HISS gives Cl-decorated O vacancy near the interface of amorphous HfO2 on amorphous SiO2 (at a depth of 2.7 Å in amorphous HfO2 from interface 1) (remark: one site in one model; shallow levels aren't counted) a stable charge with the Fermi level at the VBM of amorphous HfO2 of 3 e and a stable charge with the Fermi level at the CBM of amorphous HfO2 of -3 e.